1. orthorhombic CaMg2S3 (Immm): PET-OMAD-S (machine-learned potential) (remark: without LO-TO splitting) maximum zone-center phonon frequency (no LO-TO splitting) 324 cm-1
2. rhombohedral Al5P2As2Bi (R3m): r2SCAN+D3(BJ)-ATM formation energy from the elements -0.46 eV/atom